When Zr13V2Ni12Al3 (Pm) (distant pair) is calculated with HSE (remark: doubtful: it includes the strain energy of another functional's geometry), the E_int of the pair (< 0 for attraction) is 0.636 eV.
We ran PET-OMAD-S (machine-learned potential) on a Vac(Mg)^× center in MgSe2 (R-3m) (supercell of 24 atoms, under selenium-rich conditions) (remark: doubtful: the cell's symmetry or starting geometry may have kept it from a lower structure) and found that its E_f is 1.2 eV.
When Pb2CdSe3 (P-3m1) is calculated with PET-OMat-S (machine-learned potential), the B0 is 50 GPa.
When rutile PbO2(001) (t_film = 6.8 Å) is calculated with optPBE-vdW, the VBM depth below vacuum is 7.0 eV.